DFT results

A neutral As vacancy (site 3 of 5) in In6As5Sb in C2 (36-atom cell, from the pure elements) was studied in r²SCAN+rVV10, where its defect formation enthalpy ΔHf equals 2.81 eV.
Within MS0, the (11-20) surface of Mg7In2 in P-31m (11.0 Å film) is found to have an electron work function of 3.60 eV.
Within r²SCAN, BiWSc2O8(010) surface in #65 (3.4 Å thick film) (remark: doubtful) is found to have an electron work function of 5.70 eV.
Ni6MgAsP3 in #38 was studied in r²SCAN-L (remark: doubtful: it includes the strain energy of another functional's geometry), where its E_f equals -0.44 eV/atom.